Calculated properties

r²SCAN+rVV10 predicts that amorphous Zr14Te19.3O66.7 (remark: a learned potential made the glass) has a glass-limit thermal conductivity at room temperature from Cahill's formula of 0.69 W m-1 K-1, a Cahill–Pohl κ_min in the high-temperature limit of 0.73 W m-1 K-1, a longitudinal speed of sound of 3.73 km/s and a S-wave velocity of 2.16 km/s.